First-principles data

Formula, System, Theory, Remark, Reactive adsorption energy from the gas (negative if exothermic) [eV]
"NH2 adsorbed on Ge(100)-(2×1), with one SH and one H on each dimer, and every SH on the same side of the row", "coverage 0.78 per nm², reacted: NH3 (with H from the surface, on Ge)", RPBE-D3//r2SCAN+rVV10, "not checked against measurements; electrons probably enter the slab's conduction band, so it's sensitive to the cell and method; other products may be lower", -2.19